DFT results

Task: estimate the r2SCAN+rVV10//rev-vdW-DF2 result for the reaction RhCl(CO)2* + Si* → Rh(CO)2* + SiCl* on Rh(211) (remark: this method puts whole depositions too far uphill; the slab's lower magnetic state isn't used).
Answer: reaction energy (each species adsorbed separately) -0.14 eV